DFT results

Crystal & Space group & Case & Theory & Remark & Result \\
\hline
Mn3CoGa4 & #123 & - & DFT-r2SCAN & doubtful & formation energy -0.21 eV per atom \\
C20H20S2 & P-1 & at 1 GPa & DFT (LDA) & doubtful & effective mass of electrons 2.96 m_0 \\
Y2Mn3NiSi4 & #115 & - & MGGAC & - & N(E) within ~0.2 eV of E_F 0.440 states/eV per atom; spin polarization P close to the Fermi level -7.29 %; maximum local spin moment 3.181 μB \\
Al7P5As2 & #160 & - & GW (G0W0 from PBEsol) & - & computed smallest valence-to-conduction band gap at the same k-point 2.855 eV \\
MnFeCo3PtNi2 & #10 & (001)-plane biaxial strain: +1.2% & DFT-PBEsol & - & a-axis length 5.125 Å; lattice constant b 3.570 Å; lattice constant c 5.046 Å; calculated density 10.79 g/cm³; mean nearest-neighbour distance 2.467 Å; d_min(Fe–first shell) 2.519 Å \\
xenon & #194 & external pressure of 4.5 GPa & r2SCAN+D3(BJ)-ATM+SOC & - & volume 41.4 Å^3/atom \\
ScHfIrCo & F-43m & +1% biaxial strain in the (110) plane & DFT (LDA) & - & N(E) within ~0.2 eV of E_F 0.757 states/eV per atom; mean Fermi speed 3.783 10⁵ m/s; spin polarization P close to the Fermi level -7.80 %; maximum local spin moment 0.369 μB; strain energy 2.197 meV/atom; average in-plane stress (tensile positive) 2.371 GPa \\
In3AsSb2 & Cm & - & DFT-HSE06 & doubtful: it includes the strain energy of another functional's geometry & formation energy 0.00 eV per atom \\
HfNi3Si4 & #6 & - & PET-OMat-S (machine-learned potential) & without LO-TO splitting & highest-frequency Γ mode without LO–TO splitting 422 cm^-1 \\
K2CdSiS4 & #121 & cell parameters taken from Ag2CdSiS4 & DFT-HSE06 & - & computed smallest valence-to-conduction band gap at the same k-point 3.463 eV \\
Pt3Nb2S8 & #164 & - & rVV10 & - & formation energy -0.67 eV per atom \\
ZrTaI6 & #162 & - & r2SCAN+D3(BJ) & doubtful: the cells may be in different spin or electronic states, so their differences needn't come from the stated change & volume 36.2 Å^3/atom \\
Ta8Ge & #139 & - & PET-OMat-S (machine-learned potential) & - & volume 18.0 Å^3/atom \\
KV2S2O & P4/mmm & +0.8% biaxial strain in the (001) plane & DFT-HSE06 & - & N(E) within ~0.4 eV of E_F 0.151 states/eV per atom; maximum local spin moment 1.854 μB; strain energy 1.820 meV/atom; average in-plane stress (tensile positive) 1.952 GPa \\
cobalt phosphoselenide & #14 & external pressure of 3 GPa & HSEsol & - & computed smallest valence-to-conduction band gap at the same k-point 1.492 eV \\
Au2SiSe3 & #36 & - & EV93 & - & mean high-frequency relative permittivity 6.415; isotropically averaged refractive index n(λ → ∞) 2.533 \\